compound & space group & system & theory & remark & result & expt. \\
\hline
TiPd2 & I4/mmm & under uniaxial strain of +1% in the [100] direction & LDA & doubtful & energy relative to the unstrained cell -1.700 meV/atom & - \\
TaTiWMo & P4mm & - & PBEsol & - & density of states within about 0.2 eV of the Fermi level 1.210 states/eV per atom; mean Fermi velocity 4.666 10⁵ m/s; shear modulus (Hill average) 47.34 GPa; Young's modulus (Hill average) 132.5 GPa; elastic constant C11 311.2 GPa; elastic constant C12 174.7 GPa & - \\
PbCd2Se2S & Cm & - & r2SCAN & doubtful: the cell and its end members may not have kept one structure & energy of mixing from PbCd2S3 and PbCd2Se3 in the Imm2 structure -1.354 meV/atom & - \\
AgGaI4 & I-4 & - & PBEsol & - & hole mass (harmonic mean over directions) 0.745 m_e; shear modulus (Hill average) 5.13 GPa; Young's modulus (Hill average) 12.79 GPa; elastic constant C11 12.33 GPa; elastic constant C12 3.60 GPa & - \\
GeSiO4 & Cmmm & at 16 GPa & HSE06+BSE & - & refractive index at 589 nm with excitons 1.895 & - \\
K4LiI5 & R-3m & - & MACE-MPA-0 (machine-learned potential) & - & volume 42.0 Å³ per atom & - \\
LaY2Cu & P4/mmm & - & SevenNet-0 (machine-learned potential) & - & elastic constant C44 8.38 GPa; Poisson's ratio (Hill average) 0.394; longitudinal speed of sound in a polycrystal 3.326 km/s; transverse speed of sound in a polycrystal 1.391 km/s; elastic Debye temperature 153.4 K & - \\
27R-SiC & - & - & r2SCAN & - & lattice constant a 3.078 Å; lattice constant c 68.00 Å; density 3.222 g/cm³; mean distance to the nearest neighbour 1.885 Å; shortest distance from Si to its first shell of neighbours 1.883 Å; longest distance from Si to its first shell of neighbours 1.894 Å & a = 3.073, c = 67.86 Å (27R), density 3.21 g/cm³ (27R) \\
TlMgCuS2 & P2/c & pressure: 1.5 GPa & HSE06 & without LO-TO splitting & highest zone-center phonon frequency 400 cm⁻¹ & - \\
Rb2Mg2H4ClF & I4/mmm & - & vdW-DF2 & - & transverse speed of sound in a polycrystal 2.906 km/s; elastic Debye temperature 375.1 K & - \\
La2Pd2Ge & Immm & - & r2SCAN & - & formation energy -0.92 eV per atom & - \\
zinc-blende InP & F-43m & +2.4% uniaxial strain along [110], other dimensions held & Vashishta (force field) & - & energy relative to the unstrained cell 5.115 meV/atom; uniaxial stress, positive in tension 2.640 GPa & - \\
Ta2WTi & F-43m & - & r2SCAN & - & density 14.43 g/cm³; mean distance to the nearest neighbour 2.810 Å; lattice constant a 6.489 Å; mean distance from the Ti site to its 8 nearest neighbours 2.810 Å & - \\
Ge5SiC2 & R3m & - & BLYP & - & volume 18.5 Å³ per atom & - \\
ZnCN2 & R-3m & -2.4% biaxial strain in the (11-20) plane & PBEsol+U & - & energy relative to the unstrained cell 12.52 meV/atom; mean in-plane stress, positive in tension -8.009 GPa & - \\
RuSi & Pnma & - & PET-OMAD-S (machine-learned potential) & - & shear modulus (Hill average) 115.0 GPa; Young's modulus (Hill average) 295.4 GPa; Poisson's ratio (Hill average) 0.284; longitudinal speed of sound in a polycrystal 6.854 km/s; transverse speed of sound in a polycrystal 3.767 km/s; elastic Debye temperature 528.6 K & - \\